a film of BiAlO3 (11-20) on trigonal SiO2 (10-10) was studied in r²SCAN+rVV10, where its shortest distance across equals 1.58 Å. a film of W5Si3 (100) on Ta (110) was studied in r²SCAN+rVV10, where its work of separation equals 3.66 J/m², its shortest distance across equals 2.49 Å and its contact potential equals -0.646 eV. Within HSE06 with r²SCAN's spin-orbit shift, a SrFI/ZrSe3 heterobilayer is found to have a computed lower sheet's gap of 1.22 eV and a computed upper sheet's gap of 5.42 eV. Cs2Au3Bi4 (Fmmm) was studied in r2SCAN meta-GGA, where its bulk modulus equals 11 GPa.